First-principles data

Within DFT-HSE06, LuTaSe4 (C2/c) is found to have a calculated band gap E_g of 0.5 eV. hexagonal P2 Rh1 Sc6 (No. 189) was studied in r²SCAN+D3(BJ)-ATM, where its atomic volume equals 19 Å³ per atom. Within SOGGA11, FeSi-type RuSi (under uniaxial strain of -0.5% in the [110] direction) is found to have a ΔE vs. the undeformed cell of 0.290 meV/atom and a uniaxial tensile stress (negative in compression) of -1.224 GPa. monoclinic Ag1 Au1 Ba2 Sb2 (No. 7) (under uniaxial strain of +1% in the [100] direction) was studied in DFT-HSE06, where its calculated band gap E_g equals 0.3 eV.